Calculated properties

Within LDA, YAg₂ScH₈ in #82 is found to have a mean electron effective mass of 0.45 m_e.
Within LDA+U, NaGdO₂ in #141 is found to have a largest spin moment on one atom of 6.860 μB.
P₂S₅ in #43 was studied in r2SCAN, where its mean electron effective mass equals 0.63 m_e.
Within GW (G0W0 from PBE), Na₂S in #194 is found to have a computed band gap of 3.1 eV.
Within r²SCAN+D3(BJ), an atomically thin sheet of CaCl₂ is found to have an electron affinity of 2.1 eV.
Within MACE-MPA-0 (machine-learned potential), NbSi3C4 in P-4m2 is found to have a lowest optical phonon at the zone centre (negative if imaginary) of 132.8 cm⁻¹.
Within rev-vdW-DF2, ordered MoS₀.₂₅Se₁.₇₅ in #156 (biaxial ε∥ = +2%, (0001) plane) is found to have a volume of 21 Å³/atom.
Within PET-OMat-S (machine-learned potential), In5AlAs6 in Immm is found to have a formation energy of 0.1 eV/atom.